| crystal | case | theory | remark | log10 of the Eyring rate per bond in s⁻¹ (80 °C, 1 mol/L of etchant) |
|---|---|---|---|---|
| the aqueous cleavage of the Si-N bond of SiF3-NHCH3 (a cluster model of SiCN) by HF2⁻ | 3 further explicit waters, etchant at 1 mol/L, associative path | PBE0-D3(BJ)/SMD//B3LYP-D4 | this method missed its lab check; the change with temperature is unreliable; ωB97M-V's Si-N barriers are far below those from measured etch rates | 4.2 |
| the aqueous cleavage of the Si-O bond of SiF3-OSiH3 (a cluster model of SiO2) by F⁻ | 4 further explicit waters, etchant at 1 mol/L, associative path | PBE0-D3(BJ)/SMD//B3LYP-D4 | this method missed its lab check; the change with temperature is unreliable | 7.3 |
| breaking of the Si-O bond in a cluster model of SiO₂, SiF₃-OSiH₃, on reaction with OH⁻ in the aqueous phase | no additional explicit waters, 1 M etchant, associative pathway | DLPNO-CCSD(T)/CBS//B3LYP-D4 plus ωB97M-V/SMD solvation | this method missed its lab check; the change with temperature is unreliable; with so few waters the barrier may be far off | -0.6 |
| the aqueous oxidation of the Ge-H bond of GeH(GeH3)2-H (a cluster model of germanium) by Br2 | 3 further explicit waters, etchant at 1 mol/L, one-step oxidation | r2SCAN-D4/SMD//B3LYP-D4 | this method missed its lab check; the change with temperature is unreliable; rough, as its top isn't a saddle; ωB97M-V's barriers for Ge and SiGe are far above those from measured etch rates | 5.6 |